(0001) surface of β-Si₃N₄ covered with NH₂ (6.0 nm⁻²) and NH (6.0 nm⁻²), reaction N-H* + N-Zr(C5H5)(NMe2)2* → (N)2Zr(C5H5)(NMe2)* + HNMe2 (later ligand exchange; following N-H* + ZrCp(NMe2)3 → N-Zr(C5H5)(NMe2)2* + HNMe2; the grafted Zr is bonded to one NH of the surface), in-plane supercell area of 1.50 nm²
functional: HSE06-D3(BJ)//r2SCAN+rVV10
remark: not checked against measurements; may be largely strain
energy of the separated products relative to the initial state: 0.35 eV
reaction energy to the adsorbed products, before desorption: -0.12 eV
desorption energy of the gas-phase product: 0.47 eV

third intermediate in the aqueous cleavage of the Si-N bond of SiCl(OH)2-NHSiH3 (a cluster model of nitride with leftover Cl) by HO2⁻ (keeping its O-O bond), 3 further explicit waters, etchant at 1 mol/L, associative path; at this point: adduct
functional: B3LYP-D4/C-PCM
distance between the central Si and the leaving N: 1.949 Å

zircon (ZrSiO₄), Y_{Zr} center, charge 0, spin 1/2, about C1 symmetry, nucleus: Si with 4 O at 1.60 to 1.66 Å, 1.66 Å from the atom with the most spin
functional: HSE
remark: the defect's images may have set the spin's place
Voronoi atomic spin population ρ: -0.008 electrons
PAW-sphere s spin population of the atom: -0.003 electrons
p contribution to the site's PAW-sphere spin magnetisation: -0.007 electrons

a-GaZnO (Ga:Zn = 5:1), Ga atom (bonded to 4 O; 3.74 Å from the defect) at an O vacancy (charge 0; the missing O was bonded to 3 Ga and 1 Zn; nearest metals Ga at 1.4 Å, Ga at 1.8 Å, Zn at 2.6 Å, Ga at 2.8 Å and Ga at 3.5 Å)
functional: LAK on r2SCAN geometries
remark: such values missed their lab check; a learned potential made the glass; includes a lasting rearrangement of the glass
⁷¹Ga quadrupole coupling constant (C_Q): -22.1 MHz

(111) slab in vacuum with 5 cation layers cut from bulk rhombohedral HfO₂ (space group R3), indexed on a 5.1 × 5.1 × 5.1 Å cell, with 2 × (O replaced by 2 F) on each face per 44 Å² cell, faces named by its polarization as cut
functional: r2SCAN+rVV10
remark: not checked against measurements; the film left that phase as it relaxed, and what it became depends on the search
excess stress per surface in the direction of the 7.13 Å cell edge (positive values tensile): -3.82 N/m
surface excess stress per side of the slab, at right angles to the 7.13 Å cell axis (negative if compressive): 3.14 N/m
excess shear stress per face along the 7.13 Å cell edge (absolute value): 3.28 N/m

a-InZnO (In:Zn = 5:1), Zn atom (bonded to 3 O; to 4 O without the defect; 1.93 Å from the defect) at an O vacancy with one H 2.8 Å away (charge -1; as H on metal; the missing O was bonded to 2 In and 1 Zn; the metals nearest to the vacant site are In at 1.8 Å, Zn at 1.9 Å, In at 2.5 Å, Zn at 2.7 Å and In at 3.6 Å)
functional: r²SCAN
remark: not checked against measurements; a learned potential made the glass; it may ionize in a larger cell; metals trap two of the electrons, and in HSE06 such forms are almost never as stable as charge +1; without the cell's charged background, about 0.2 eV higher per unit of positive charge; with the core hole its sign may differ
Zn 1s binding energy shift in the initial-state approximation, relative to the Zn mean in the pristine film: 0.55 eV
defect-induced initial-state shift in the Zn 1s binding energy of the same atom: 0.64 eV

non-crystalline In–Ga–Zn oxide with [In]:[Ga]:[Zn] = 4:1:1, hydroxyl's O at interstitial H (charge -1; with two electrons trapped on metals)
functional: LAK on r2SCAN geometries
remark: such values missed their lab check; a learned potential made the glass; some sites may ionize in a larger cell; some sites aren't minima in HSE06; most sites include a lasting rearrangement of the glass; most sites are probably less stable than at charge +1
average absolute ¹⁷O quadrupole coupling constant C_Q for 30 sites: 5.73 MHz
¹⁷O NMR quadrupolar coupling magnitude abs(C_Q), lowest of 30 sites: 3.08 MHz
unsigned ¹⁷O QCC (C_Q), max. over 30 sites: 7.46 MHz
1σ dispersion in the magnitude of C_Q (e²qQ/h) for ¹⁷O over 30 sites: 1.21 MHz
¹⁷O quadrupole coupling constant magnitude C_Q averaged over the 7 sites where the ¹⁷O bonds to 2 In: 5.29 MHz
mean magnitude of the ¹⁷O quadrupolar coupling constant C_Q over the 7 sites coordinated by 2 In and 1 Zn: 5.47 MHz

4H-SiC(0001) with an overlayer of Al₂O₃, O atom (bonded to 4 Al at 1.86 to 2.18 Å; 4.3 Å from the defect's centre; 3.1 Å into the amorphous Al2O3 from the interface at the Si face (0001) of 4H-SiC) at an O vacancy (charge 0; 5.3 Å into the amorphous Al2O3 from the interface at the C face (000-1) of 4H-SiC) in a stack
functional: HSE
remark: one small model of the interface
IAO partial charge on O in the ground state: -0.86 e

Li_W in a-W₃₆Si₁₄N₅₀, site average
functional: r²SCAN
remark: not checked against measurements; a learned potential made the glass; only 1 site gave a value; sites were chosen for an easy hop of the host's atom
defect-pair binding energy with a neighbouring V_W (positive: attractive, negative: repulsive): -0.30 eV
relative activation energy for vacancy hopping vs W (barrier difference less binding): -1.01 eV

alpha-Al2O3 (space group R-3c), N on O's site next to Zn on Al's site, charge -1, spin 1/2, about C1 symmetry, nucleus: Al with 1 N at 1.86 Å and 5 O at 1.86 to 2.01 Å, 1.86 Å from the atom with the most spin
functional: r2SCAN on HSE06 geometries
remark: the isotropic part lacks core polarization
²⁷Al isotropic hyperfine coupling constant: -33.0 MHz
²⁷Al anisotropic hyperfine constant b (A∥ = a + 2b): 0.73 MHz

wurtzite AlN (space group P6₃mc, #186), Nᵢ-Zr_{Al}, ground-state structure at each charge state q
functional: r²SCAN
remark: not checked against measurements
relaxation volume in charge state 0: 17.8 Å³
strain derivative of the formation energy in charge state 0 under tensile biaxial strain in the (001) plane: -532 meV/%
rate of change of the formation energy with uniaxial-stress tensile strain along [100], q = 0, lowest value over orientations: -197 meV/%
strain derivative of the defect formation energy for uniaxial stress along [100] (tensile strain positive), charge state 0, maximum over defect orientations: -186 meV/%

V_N–F pair near the Al₂O₃/Al₀.₂₅Ga₀.₇₅N(0001) heterointerface, distance from interface 1 4.0 Å, within Al₀.₂₅Ga₀.₇₅N, (0001) Ga-face in contact with Al₂O₃
functional: HSE
remark: one site in one model
net spin magnetic moment in charge state +1: 1 μB
shortest bond length of the F atom, to Al, charge state +1: 1.835 Å
IAO-based partial atomic charge on F at total charge +1: -0.47 e
Hirshfeld spin population of the most spin-polarized atom, Ga, charge state +1: 0.24 μB

amorphous In-Ga oxide (In:Ga = 2:1), O atom (neighbours In at 2.03 Å (which has 4 O), In at 2.04 Å (4 O), In at 2.12 Å (6 O); 1.82 Å from the defect) at an O vacancy (charge +2; the missing O was bonded to 3 In and 1 Ga; nearest metals In at 2.3 Å, Ga at 2.4 Å, In at 2.5 Å, In at 3.2 Å and Ga at 3.5 Å), 1 eV broadening, energy scale calibrated to ZnO's measured peak
functional: r2SCAN with a full core hole
remark: not checked against measurements; a learned potential made the glass
O K-edge XAS peak cross-section (1st of 3 peaks): 1.15 Mb
O K-edge XAS intensity at the top of peak 2 of 3 (as a cross section): 0.69 Mb
O K-edge XANES intensity at the top of peak 3 of 3 (as a cross section): 0.40 Mb

Zn impurity in a Σ7 [1̄11](321) symmetric tilt boundary of FCC Ir, with 1.21 solute atoms per square nanometre
functional: RPBE
remark: the same calculation in r2SCAN missed its lab check
segregation energy at the most stable site, relative to the most stable site in bulk Ir (negative = bound): -0.17 eV

a-InZnO (In:Zn = 2:1), O atom (bonded to 2 In and 2 Zn; 3.28 Å from the defect) at an O vacancy holding one H (charge +1; as H on metal; the missing O was bonded to 4 In; nearest metals In at 1.9 Å, In at 2.4 Å, In at 2.4 Å, In at 2.8 Å and Zn at 3.5 Å)
functional: r²SCAN
remark: such values missed their lab check; a learned potential made the glass
¹⁷O quadrupolar coupling constant C_Q: 1.50 MHz
quadrupole asymmetry parameter η: 0.53

4H-SiC (space group P6₃mc, #186), Ba_{C} center, 4H, C(h) site, q = +2, 2 unpaired e⁻, no phonon–carrier scattering, defect density 1e20 cm⁻³, RTA at 300 K
functional: r2SCAN + T-matrix and Boltzmann transport
remark: this method missed its lab check on dopants that give free carriers; the defect's scattering is probably a little low; leaves out scattering by the defect's spin or reorientation
cut-off frequency below which phonon modes account for 50% of the lattice heat conduction: 4.7 THz
phonon mean free path ℓ at which the normalised accumulated κ is 50%: 170 nm